Simulation summary

One H2 molecule in Na2Si2O5 (amorphous) was studied in r2SCAN on r2SCAN+rVV10 geometries (remark: not checked against measurements; a learned potential made the glass; in some cells the top is approximate, as no saddle converged, or one of the path's saddles is unconfirmed, so the barrier may be too low, or a lower path may be missing), where its energy barrier for permeation from the gas phase to the highest saddle point on the most favourable path through the glass, median across 5 simulation cells equals 0.70 eV and its energy barrier for diffusion along the easiest path through the glass (highest point minus lowest-energy site, median of 5 supercells) equals 0.75 eV.

One H2 molecule in amorphous Zr2Al2O7 (at one cell's bottleneck, centred 1.78 Å from the nearest atom of the undisturbed glass, closest contact H to O 1.82 Å) was studied in r2SCAN+rVV10 (remark: not checked against measurements; a learned potential made the glass; for the intact gas, which may also react with the glass; the gas only turns or shifts at the saddle), where its bottleneck energy of the easiest permeation path through the glass, relative to the permeant in vacuum equals 2.26 eV, its diffusion barrier (highest point on the lowest-barrier path through the glass, relative to the lowest-energy site) equals 2.24 eV and its ZPE correction to the permeation barrier equals 0.25 eV.

Within r2SCAN+rVV10, one HF molecule in amorphous Si40O70 cell representing SiOₓ at x = 1.75 (one amorphous cell, at the diffusion path's bottleneck, nearest atom 2.72 Å from its center in the gas-free matrix, minimum penetrant–matrix distance H–O 2.05 Å) (remark: not checked against measurements; the glass is a bond-switching model) is found to have a bottleneck energy of the easiest permeation path through the glass, relative to the permeant in vacuum of -0.25 eV, a diffusion barrier (highest point on the lowest-barrier path through the glass, relative to the lowest-energy site) of 0.43 eV and a ZPE correction to the permeation barrier of 0.03 eV.

Within rev-vdW-DF2 on r2SCAN+rVV10 geometries, one N2 molecule in GeO2 (amorphous) (at one cell's bottleneck, in a ring of 7 Ge and 7 O atoms, centred 2.38 Å from the nearest atom of the undisturbed glass, closest contact N to O 2.70 Å) (remark: not checked against measurements; a learned potential made the glass) is found to have a bottleneck energy of the easiest permeation path through the glass, relative to the permeant in vacuum of 0.58 eV and a diffusion barrier (highest point on the lowest-barrier path through the glass, relative to the lowest-energy site) of 0.83 eV.

Within PBE0-D3(BJ) on r2SCAN+rVV10 geometries, one Ar atom in Ta3N5 (amorphous) (one amorphous cell, at the diffusion path's bottleneck, nearest atom 1.65 Å from its center in the gas-free matrix, minimum penetrant–matrix distance Ar–N 2.61 Å) (remark: not checked against measurements; a learned potential made the glass; bonds of the glass change; what the saddle joins is unconfirmed; the barrier is only a lower bound for its path; a lower path may be missing) is found to have a bottleneck energy of the easiest permeation path through the glass, relative to the permeant in vacuum of 5.53 eV and a diffusion barrier (highest point on the lowest-barrier path through the glass, relative to the lowest-energy site) of 3.70 eV.

One CO2 molecule in BSG dielectric containing four boron atoms per 15 silicon atoms (represented by Si30B8O72) (at one cell's bottleneck, in a ring of 6 Si, 1 B and 7 O atoms, centred 1.88 Å from the nearest atom of the undisturbed glass, closest contact C to O 2.43 Å) was studied in rev-vdW-DF2 on r2SCAN+rVV10 geometries (remark: not checked against measurements; the glass is a bond-switching model), where its bottleneck energy of the easiest permeation path through the glass, relative to the permeant in vacuum equals 1.14 eV and its diffusion barrier (highest point on the lowest-barrier path through the glass, relative to the lowest-energy site) equals 1.53 eV.

One H2 molecule in amorphous WO3 was studied in r2SCAN on r2SCAN+rVV10 geometries (remark: not checked against measurements; a learned potential made the glass; its cells are open ones, with large voids; in some cells a lower path may be missing, or the top is approximate, as no saddle converged), where its energy barrier for permeation from the gas phase to the highest saddle point on the most favourable path through the glass, median across 3 simulation cells equals -0.01 eV.

Within PBE0-D3(BJ) on r2SCAN+rVV10 geometries, one H2O molecule in CaMgSi2O6 (amorphous) (at one cell's bottleneck, in a ring of 4 Ca, 1 Si and 5 O atoms, centred 1.83 Å from the nearest atom of the undisturbed glass, closest contact H to O 1.47 Å) (remark: not checked against measurements; a learned potential made the glass; bonds of the glass change; for the intact gas, which may also react with the glass) is found to have a bottleneck energy of the easiest permeation path through the glass, relative to the permeant in vacuum of 0.36 eV and a diffusion barrier (highest point on the lowest-barrier path through the glass, relative to the lowest-energy site) of 1.33 eV.